Crystal; Symmetry; System; Functional; Remark; Result
clean Si(001)-(2×1) surface; -; band of the symmetric B-H stretch of BH2 bonded to two Ge (one mode per cell) at the reacting site after the step BH3(g) → BH2* + H* (at the two atoms of one dimer (bare Ge and bare Ge)), cell area 2.4 nm²; r²SCAN+rVV10; the product may have lower forms; "harmonic frequency 2514 1/cm; anharmonic wavenumber ν̃_anh (Morse approximation) 2411 1/cm; harmonic frequency of the deuterated isotopologue (D replacing H) 1815 1/cm"
atomic O adsorbed on Si-terminated CoSi2(111) precovered with 16.1 Si per nm²; -; 1.12 nm² cell; optB88-vdW//rev-vdW-DF2; the same calculation in rev-vdW-DF2 missed its lab check on clean surfaces; "formation energy referenced to gas-phase H2O and H2 -0.41 eV; coverage-induced change in adsorption energy from the clean surface (positive if weaker) -0.17 eV"
alpha-quartz O2Si; P3_221, No. 154; Pt_Si, total magnetic moment 1 μB for q = -3 and 0 μB for q = -4; r²SCAN; "one charge is never the lowest (negative U); an unsure charge correction; such barriers missed their lab check, and real ones can be far lower"; "classical electron capture barrier at charge -3 from the configuration coordinate diagram 0.20 eV; Marcus activation energy for electron capture by the defect in charge state -3 0.19 eV"
rutile SnO2; P42/mnm; Ta on Sn's site, charge +1, atom: Sn with 6 O at 2.04 to 2.12 Å, 3.2 Å from the defect; r²SCAN ΔSCF; such values missed their lab check, which had only other elements; "binding-energy shift of the Sn 3d photoemission peak from its position in the defect-free material 0.52 eV; initial-state component of the tin 3d XPS chemical shift, referenced to the defect-free host 0.55 eV; final-state contribution to the Sn 3d core-level shift relative to the perfect crystal -0.03 eV"